Computed values

r²SCAN run on 2D SnS (monolayer, SnS prototype), under -2% biaxial strain, relaxed from a polar initial structure (remark: not checked against measurements) finished: lattice constant along the armchair axis = 4.395 Å, lattice constant along the zigzag axis = 3.868 Å, thickness between its outer atomic planes = 3.01 Å, polar displacement of the metals along the armchair axis = 0.452 Å, in-plane 2D polarization = 374 pC/m, effective charge of a metal atom over its polar displacement = 4.4 e